According to optB88-vdW//r2SCAN+rVV10, the reaction Ru(tmm)(CO)3 → C7H5O3Ru* + H* (by C-H scission; Ru(tmm)(CO)3 = tricarbonyl(trimethylenemethane)ruthenium) at a full inhibitor layer of aniline (bound by aniline → C6H6N* + ½ H2; 2.7 per nm²), less one molecule per cell, on clean W(110) (1.48 nm² cell) (remark: not checked against measurements) has an apparent barrier (transition state vs. separated reactants) of -1.98 eV, an Ea from the adsorbed state of 0.52 eV, a TS energy on the inhibited surface relative to that on the uninhibited surface, each at its best site of 2.60 eV and a reaction energy from the separated reactants to the adsorbed products of -2.79 eV.